transfer of one chlorine atom from SiHCl₃* to the surface, leaving SiHCl₂*, on NiSi(111) (Ni/Si-terminated, 8.6 preadsorbed CO/nm²), 1.16 nm² cell by optB88-vdW//rev-vdW-DF2 (remark: the same calculation in rev-vdW-DF2 missed its lab check on clean surfaces' barriers; the surface itself rearranges; the layer rearranges into a higher form than its reference, and a lower one may exist; the barrier may be too high, as the path starts above the reactants' lowest state; further bonds break past the saddle) → reverse activation barrier from the separately adsorbed products 2.53 eV
reaction H2O* + O* → 2 OH* on Si-terminated Mo3Si(110) precovered with 11.8 O per nm², 1.35 nm² cell by rev-vdW-DF2 (remark: this method missed its lab check on clean surfaces' barriers; the surface itself rearranges; the layer has a lower arrangement that the search missed; the layer rearranges into a higher form than its reference, and a lower one may exist; the top lies below the separated reactants or products) → reverse activation barrier from the separately adsorbed products 0.87 eV
reaction HCOOH* → HCO* + OH* on Rh(211) precovered with 1.7 (MeCp) per nm², 1.78 nm² cell by RPBE//rev-vdW-DF2 (remark: the layer rearranges into a lower form than its reference; the layer has a lower arrangement that the search missed) → reverse activation barrier from the separately adsorbed products 1.08 eV
the reaction Si3H8* → SiH3SiH2SiH2* + H* on Ru/Si-terminated CsCl-type RuSi(110) precovered with 12.3 O per nm², 0.97 nm² cell by r²SCAN+rVV10//rev-vdW-DF2 (remark: the same calculation in rev-vdW-DF2 missed its lab check on clean surfaces' barriers; the surface itself rearranges; an adsorbed state may be short-lived; the layer rearranges into a lower form than its reference; the layer has a lower arrangement that the search missed; counts from the reactant's rearranged layer; the search may have missed a lower arrangement of the layer; may include a further rebuilding of the surface) → reverse activation barrier from the separately adsorbed products 0.76 eV
surface reaction SiH₄_ads → SiH₃_ads + H_ads on Mo(321) with 6.3 × 10¹⁴ cm⁻² of preadsorbed I, 1.11 nm² cell by RPBE//rev-vdW-DF2 → reverse activation barrier from the separately adsorbed products 0.97 eV, energy of the transition state relative to the gas-phase reactant -0.20 eV
Cl transfer to the surface (SiH₂Cl₂* → SiH₂Cl* + Cl*) on the Si-terminated CoSi₂(111) slab with a preadsorbed Co layer of 5.4 atoms nm⁻², 1.12 nm² cell by rev-vdW-DF2 (remark: this method missed its lab check on clean surfaces' barriers; the barrier may be far too high, as the path may not begin at the reactant's lowest pose; the program warned about an electronic state) → reverse activation barrier from the separately adsorbed products 2.19 eV, energy of the transition state relative to the gas-phase reactant -0.57 eV
the reaction H2O2* → OOH* + H* on Ir(111) precovered with 1.9 (MeCp) per nm², 1.61 nm² cell by rev-vdW-DF2 (remark: this method missed its lab check on clean surfaces' barriers; an adsorbed state may be short-lived) → reverse activation barrier from the separately adsorbed products 0.67 eV
Si₂H₆* dissociation to 2 SiH₃* on NbSi₂(101̄2) (Si-terminated) with a preadsorbed N(CH₃)₂ coverage of 3.9 nm⁻², 1.53 nm² cell by r²SCAN+rVV10//rev-vdW-DF2 (remark: the same calculation in rev-vdW-DF2 missed its lab check on clean surfaces' barriers; the layer rearranges into a higher form than its reference, and a lower one may exist; an earlier saddle may be higher; the top lies below the separated reactants or products) → reverse activation barrier from the separately adsorbed products 0.68 eV, energy of the transition state relative to the gas-phase reactant -0.42 eV
reaction N2H4* → 2 NH2* on Ru(10-15) precovered with 2.2 tmm per nm², 1.35 nm² cell, tmm: trimethylenemethane by RPBE//rev-vdW-DF2 (remark: the layer has a lower arrangement that the search missed; counts from the reactant's rearranged layer; the search may have missed a lower arrangement of the layer) → reverse activation barrier from the separately adsorbed products 3.49 eV, energy of the transition state less that on the clean surface, both relative to the gas 0.43 eV
the reaction SiH4* → SiH3* + H* on Si-terminated TaSi2(10-12) precovered with 7.9 Br per nm², 1.53 nm² cell by RPBE//rev-vdW-DF2 (remark: the surface itself rearranges; an adsorbed state may be short-lived; the layer has a lower arrangement that the search missed; the layer rearranges into a higher form than its reference, and a lower one may exist; may include a further rebuilding of the surface; getting through the layer probably has a higher barrier) → reverse activation barrier from the separately adsorbed products 0.59 eV
reaction CH₃C(O)CHC(CH₂)O* → CH₃C(O)CHCCH₂* + O* on Si-terminated IrSi(011) (axes b < a < c) precovered with 15.3 Si per nm², 1.57 nm² cell by RPBE//rev-vdW-DF2 (remark: the surface itself rearranges; the barrier may be too high, as the path starts above the reactants' lowest state; the layer is metastable) → reverse activation barrier from the separately adsorbed products 2.18 eV
the reaction SiH2I2* → SiHI2* + H* on Si-terminated tetragonal WSi2(112) precovered with 4.0 N(CH3)2 per nm², 1.24 nm² cell by RPBE//rev-vdW-DF2 (remark: the barrier may be too low, as DFT didn't follow the whole path) → reverse activation barrier from the separately adsorbed products 0.33 eV, energy of the transition state relative to the gas-phase reactant 1.40 eV
reaction Al(CH3)* → Al* + CH3* on Al-terminated Al3Ti(110) precovered with 5.7 Al(CH3) per nm², 1.4 nm² cell by rev-vdW-DF2 (remark: this method missed its lab check on clean surfaces' barriers; the layer rearranges into a lower form than its reference; the layer has a lower arrangement that the search missed; the barrier may be too high, as the path starts above the reactants' lowest state; the saddle has no imaginary mode on a rigid slab; the search may have missed a lower arrangement of the layer) → reverse activation barrier from the separately adsorbed products 0.69 eV
surface step Al(CH₃)₃(ads) → Al(CH₃)₂(ads) + CH₃(ads) on Al/Sc-terminated Al₃Sc(111) with a preadsorbed Cp coverage of 3.0 nm⁻², 2.03 nm² cell by RPBE//rev-vdW-DF2 (remark: the surface itself rearranges; may include a further rebuilding of the surface) → reverse activation barrier from the separately adsorbed products 1.22 eV, energy of the transition state relative to the gas-phase reactant 1.69 eV
Co(CO)₂* → Co(CO)* + CO* on the (110) face of CoAl, Al/Co-terminated, with 6.6 CO nm⁻² preadsorbed, 0.91 nm² cell by r²SCAN+rVV10//rev-vdW-DF2 (remark: the same calculation in rev-vdW-DF2 missed its lab check on clean surfaces' barriers; the energy of spin polarization is rev-vdW-DF2's; the slab's lower magnetic state isn't used) → reverse activation barrier from the separately adsorbed products 0.82 eV, energy of the transition state less that on the clean surface, both relative to the gas 1.60 eV
splitting of surface-bound MoCl₅ into adsorbed MoCl₄ and one chlorine adatom on the silicon-terminated (112) face of tetragonal MoSi₂ precovered with 5.6 iodine atoms per square nanometer, 1.24 nm² cell by RPBE//rev-vdW-DF2 (remark: the surface itself rearranges; the layer rearranges into a higher form than its reference, and a lower one may exist; the search may have missed a lower arrangement of the layer; the top lies below the separated reactants or products) → reverse activation barrier from the separately adsorbed products -1.20 eV
SiH₂I₂* → SiHI₂* + H* on Si-terminated C54-TiSi₂(111) with 5.9 I/nm² preadsorbed, 1.36 nm² cell by r²SCAN+rVV10//rev-vdW-DF2 (remark: the same calculation in rev-vdW-DF2 missed its lab check on clean surfaces' barriers; the surface itself rearranges; the layer rearranges into a higher form than its reference, and a lower one may exist; the layer has a lower arrangement that the search missed; only an estimate, as no saddle converged) → reverse activation barrier from the separately adsorbed products 1.19 eV
the reaction SiHCl3* → SiHCl2* + Cl* on Co/Si-terminated CoSi(100) precovered with 1.9 (EtCp) per nm², 1.56 nm² cell by r²SCAN+rVV10//rev-vdW-DF2 (remark: the same calculation in rev-vdW-DF2 missed its lab check on clean surfaces' barriers; DFT didn't follow the whole path; the slab's lower magnetic state isn't used) → reverse activation barrier from the separately adsorbed products 1.59 eV